Simulation summary

compound & symmetry & system & method & remark & result \\
\hline
tetragonal GdAu6Si2 & P4/mmm & - & rev-vdW-DF2+U & doubtful & density of states within about 0.2 eV of the Fermi level 0.313 states/eV per atom \\
Ti2Ni4ZnAl & P-3m1 & -1.2% uniaxial strain along [1-100] & HISS & - & density of states within about 0.2 eV of the Fermi level 0.581 states/eV per atom; energy relative to the unstrained cell 0.903 meV/atom; uniaxial stress, positive in tension -1.921 GPa \\
D022 VAl3 & I4/mmm & +2.4% shear strain between [100] and [001] & HSEsol & - & density of states within about 0.2 eV of the Fermi level 0.117 states/eV per atom \\
Ta2MoFe & Fm-3m & - & r2SCAN & - & density of states within about 0.2 eV of the Fermi level 0.326 states/eV per atom; mean Fermi velocity 3.934 10⁵ m/s; shear modulus (Hill average) 117.1 GPa; Young's modulus (Hill average) 302.4 GPa; elastic constant C11 460.4 GPa; elastic constant C12 132.4 GPa \\